Calculated properties

Si(100)-(2×1), with one H on each dimer atom, C atom (in C6H19AlN3; bonded to 3 H and N; C-N 1.48 Å; one of 2 alike) of reacted Al(NMe2)3 (turned into C6H19AlN3 (with H from the slab, on Si)), coverage 0.85 per nm²
functional: r2SCAN+rVV10
remark: other products may be lower
internuclear distance of the carbon-hydrogen bond: 1.09 angstrom
vertical distance above the highest heavy atom of the adsorbate-free surface: 2.4 angstrom

0.25 ML O(hcp)/Ru(0001)-(2×2), C atom (in C5H5; bonded to H and 2 C, and to Ru of the surface; C-C 1.42 to 1.46 Å, C-surface Ru 2.40 Å; one of 2 alike) of the adsorbed product of the step RuCp2 → Ru(C5H5)* + C5H5*, adsorbed at a surface density of 0.99 × 10¹⁴ per cm²
functional: r2SCAN+rVV10
remark: the product may have lower forms
internuclear distance of the carbon-hydrogen bond: 1.08 angstrom
vertical distance above the highest heavy atom of the adsorbate-free surface: 1.0 angstrom

α-cristobalite SiO2(101) surface with 4.9 single silanol groups per nm², C atom (in C2H7O2Si; bonded to 3 H and Si; one of 2 alike) of the adsorbed product of the step O-SiMe2(NMe2)* + H2O2 → O-SiMe2(OOH)* + HNMe2 (earlier: SiMe2(NMe2)2 binds at O-H and loses NMe2 as HNMe2), adsorbed at a surface density of 0.61 × 10¹⁴ per cm²
functional: r2SCAN+rVV10
remark: the product may have lower forms
internuclear distance of the carbon-hydrogen bond: 1.09 angstrom
internuclear distance of the carbon-silicon bond: 1.84 angstrom
vertical distance above the highest heavy atom of the adsorbate-free surface: 2.6 angstrom

amorphous Al2O3 with 7.2 OH groups/nm², C atom (bonded to 3 H and C; one of 2 alike) of intact adsorbed AlMe2(OiPr), adsorbed at a surface density of 0.90 × 10¹⁴ per cm²
functional: r2SCAN+rVV10
remark: one small patch, and a learned potential made the glass; the surface is metastable, as it has a lower form; a bond of the surface opens
internuclear distance of the carbon-hydrogen bond: 1.09 angstrom
C-C bond distance: 1.52 angstrom
vertical distance above the highest heavy atom of the adsorbate-free surface: 0.6 angstrom

monoclinic ZrO2(-111) hydroxylated to 4.5 bridged OH groups/nm², C atom (in C6H5S; bonded to H and 2 C; one of 5 alike) of reacted PhSH (split into C6H5S (on Zr) and H (on O)), adsorbed at a surface density of 0.75 × 10¹⁴ per cm²
functional: r2SCAN+rVV10
remark: other products may be lower
internuclear distance of the carbon-hydrogen bond: 1.08 angstrom
C-C bond distance: 1.39 angstrom
vertical distance above the highest heavy atom of the adsorbate-free surface: 2.2 angstrom

β-Si3N4 (0001) facet functionalized with NH2 at 6.0/nm² and NH at 6.0/nm², C atom (bonded to 2 H, C and Zn; one of 2 alike) of intact adsorbed ZnEt2, adsorbed at a surface density of 0.67 × 10¹⁴ per cm²
functional: r2SCAN+rVV10
internuclear distance of the carbon-hydrogen bond: 1.10 angstrom
C-C bond distance: 1.54 angstrom
internuclear distance of the carbon-zinc bond: 1.97 angstrom
vertical distance above the highest heavy atom of the adsorbate-free surface: 2.4 angstrom

TiN(111) slab capped by a complete O plane in place of the next N plane, with one O–H bond per three capping O atoms, C atom (in C7H18NSi, which has no bond to the surface; bonded to 3 H and Si; C-Si 1.85 Å; one of 2 alike) of reacted trimethyl(pyrrolidino)silane (turned into C7H18NSi (with H from the slab, with no bond to the surface)), adsorbed at a surface density of 1.08 × 10¹⁴ per cm²
functional: r2SCAN+rVV10
remark: an idealized termination; other products may be lower
internuclear distance of the carbon-hydrogen bond: 1.09 angstrom
vertical distance above the highest heavy atom of the adsorbate-free surface: 2.8 angstrom

OH-terminated m-HfO2(-111) (terminal OH: 2.3 nm⁻², bridging OH: 2.3 nm⁻²), C atom (bonded to H, C and S; one of 2 alike) of intact adsorbed thiophene, adsorbed at a surface density of 0.76 × 10¹⁴ per cm²
functional: r2SCAN+rVV10
internuclear distance of the carbon-hydrogen bond: 1.08 angstrom
C-C bond distance: 1.36 angstrom
internuclear distance of the carbon-sulfur bond: 1.72 angstrom
vertical distance above the highest heavy atom of the adsorbate-free surface: 1.5 angstrom

bare Mo(110), C atom (in C12H11Mo; bonded to H and 2 C, and to 2 Mo of the surface) of reacted Mo(C6H6)2 (split into C12H11Mo (on Mo) and H (on Mo)), coverage 0.89 per nm²
functional: r2SCAN+rVV10
remark: other products may be lower
internuclear distance of the carbon-hydrogen bond: 1.14 angstrom
smallest bonded C–C distance: 1.44 angstrom
C-C bond length (max): 1.47 angstrom
minimum C–Mo bond distance to the substrate: 2.17 angstrom
longest adsorbate–surface C–Mo bond: 2.36 angstrom
vertical distance above the highest heavy atom of the adsorbate-free surface: 1.8 angstrom

bare C54-TiSi2(001), C atom (bonded to H, O and 2 C) of intact adsorbed AlMe2(OiPr), coverage 0.64 per nm²
functional: r2SCAN+rVV10
remark: the thin slab distorts; the surface is metastable, as it has a lower form; a bond of the surface opens
internuclear distance of the carbon-hydrogen bond: 1.10 angstrom
internuclear distance of the carbon-oxygen bond: 1.45 angstrom
C-C bond distance: 1.52 angstrom
vertical distance above the highest heavy atom of the adsorbate-free surface: 3.3 angstrom

adsorbate-free Rh(111), C atom (bonded to H, O and 2 C) of intact adsorbed AlMe2(OiPr), adsorbed at a surface density of 1.01 × 10¹⁴ per cm²
functional: r2SCAN+rVV10
remark: partly dissociated, with a bond stretched by over 18%; at best metastable, as a reacted form is lower
internuclear distance of the carbon-hydrogen bond: 1.11 angstrom
internuclear distance of the carbon-oxygen bond: 1.43 angstrom
C-C bond distance: 1.51 angstrom
vertical distance above the highest heavy atom of the adsorbate-free surface: 3.0 angstrom

bare CoSi2(111), ending in a Si-Co-Si trilayer, C atom (bonded to H and 2 C, and to Si and Co of the surface; one of 6 alike) of intact adsorbed benzene, coverage 0.91 per nm²
functional: r2SCAN+rVV10
internuclear distance of the carbon-hydrogen bond: 1.09 angstrom
smallest bonded C–C distance: 1.47 angstrom
C-C bond length (max): 1.54 angstrom
C(adsorbate)-Si(surface) bond distance: 2.07 angstrom
C(adsorbate)-Co(surface) bond distance: 2.14 angstrom
vertical distance above the highest heavy atom of the adsorbate-free surface: 1.5 angstrom

bare, unpassivated amorphous InGaZnO4, C atom (bonded to 3 H and C; one of 2 alike) of intact adsorbed ZnEt2, adsorbed at a surface density of 0.86 × 10¹⁴ per cm²
functional: r2SCAN+rVV10
remark: one small patch, and a learned potential made the glass; at best metastable, as a reacted form is lower
internuclear distance of the carbon-hydrogen bond: 1.10 angstrom
C-C bond distance: 1.53 angstrom
vertical distance above the highest heavy atom of the adsorbate-free surface: 0.0 angstrom